Simulation summary

Crystal; System; Theory; Remark; Ir-O distance in the transition state (breaking bond) [Å]; Magnitude of the transition state's imaginary frequency (rigid slab) [cm-1]; Net Bader charge on the adsorbate in the transition state [e]; Zero-point correction to the forward barrier [eV]
reaction Ir(acac)(CO)2* → Ir(CO)2* + acac* on Ir(211) precovered with 1.6 acac per nm²; 1.82 nm² cell, acac: acetylacetonate; rev-vdW-DF2; "the layer has a lower arrangement that the search missed; the barrier may be too high, as the path starts above the reactants' lowest state; the layer rearranges into a higher form than its reference, and a lower one may exist; the search may have missed a lower arrangement of the layer"; 2.54; 45; -0.55; -0.01